Computed values

Crystal  Space group  Case  Theory  Remark  Result
WTi5Ge2Si2  Cmmm  (010) surface plane, 8.7 Å thin film  DFT (r2SCAN)  -  surface energy 1.3 J m⁻²
Au8Ni4Ba  I4/mmm  neutral antisite nickel on the gold sublattice (14-fold site), supercell size: 26 atoms  DFT (r2SCAN)  -  average nearest-neighbor outward relaxation at the defect site -0.045 angstrom; largest displacement of a host atom 0.109 angstrom
Fe4NbB2  Cmmm  (100) surface plane, 8.4 Å thin film  DFT (r2SCAN)  doubtful: it includes the strain energy of another functional's geometry  surface energy 2.0 J m⁻²
ordered Mg0.875Zn0.125O  Pmmm  neutral magnesium vacancy (site 3 of 4), supercell size: 32 atoms  DFT (LDA)  doubtful: the moment doesn't fit the electron count, so bands are partly filled on this k-mesh  total magnetization of the cell 1.261 μB; maximum atom-resolved spin moment 0.178 μB